Formula	Symmetry	Functional	Heat of formation [eV atom⁻¹]
Ag3SiTe4	Pmn21	r2SCAN+rVV10	-0.05
Hg2F5	P-1	r²SCAN	-1.41
RbMnScS3	Cmcm	r²SCAN	-1.71
KNa2Sn2Br7	Imm2	r2SCAN+rVV10	-1.30
RaMgPH	P3m1	r²SCAN	-0.87
Ba3Mg2Zn3	Cmcm	r²SCAN	-0.14
ZrNi12Al3	P4/mmm	r²SCAN	-0.42
CmSb3S6	P21/m	r2SCAN+rVV10	-0.81
Cs2Pt3PaO12	R-3m	r²SCAN	-1.31
CaMnInCl5	C2/c	r2SCAN+U+rVV10	-1.82
SrGe7P12	R-3	r²SCAN	-0.18
SrLa2Co3O9	P1	r2SCAN+U	-2.33
V5CrAl2	I4/mmm	r²SCAN	-0.15
LaMg8Ag4	I4/mmm	r²SCAN	-0.19
Mg2UTeO8	Cmmm	r²SCAN	-2.46
LaAu6Si2	P4/mmm	r²SCAN	-0.40